Calculated properties

[DFT (r2SCAN)] Ti3ON [R3c]: theoretical bandgap energy = 0.00 eV
[DFT (r2SCAN)] RaLi4P2 [R-3m]: ab-plane effective electron mass = 0.46 m_e, c-axis electron effective mass = 0.37 m_e
[DFT (r2SCAN)] Ca2GaSnN [P21/m]: stiffness matrix element C44 = 27.6 GPa, stiffness matrix element C55 = 28.2 GPa, stiffness matrix element C66 = 43.1 GPa, stiffness matrix element C15 = 8.0 GPa, stiffness matrix element C25 = 3.1 GPa, stiffness matrix element C35 = 6.5 GPa
[DFT (r2SCAN)] Ba2Pt2InSn3 [Cm]: stiffness matrix element C46 = 0.3 GPa
[DFT (r2SCAN)] La3MgIn3 [C2/m]: formation enthalpy = -0.57 eV/atom
[r2SCAN+rVV10] In2Mg2Se4S [P-3m1]: first-order pressure coefficient of the electronic gap = 44.1 meV/GPa, theoretical band gap volume deformation potential = -1.62 eV, theoretical direct-gap volume deformation potential aV = -1.62 eV, modulus of hydrostatic compression = 36.9 GPa
[DFT (r2SCAN)] Co2Ni5 [C2/c]: ⟨q_Bader⟩(Co) = 0.18 e, ⟨q_Bader⟩(Ni) = -0.07 e
[DFT (r2SCAN)] La8O8Te3Se [P4/mmm]: cell volume per atom = 22.0 Å3/atom